Q: What does r²SCAN+rVV10 with HSE06 band edges give for SiH on SnSe2 (remark: unreliable, as it has next to no gap)?
A: The conduction band offset (SiH relative to SnSe2) is 2.342 eV.

Task: estimate the r²SCAN+rVV10 with HSE06 band edges result for rhombohedral yttrium oxyfluoride (0001) covered by orthorhombic tungsten diphosphide (010) (remark: this method failed a lab check: a barrier's change between two metals on one substrate).
Answer: E_c − E_F at the interface 4.19 eV and E_F − E_v at the interface 2.47 eV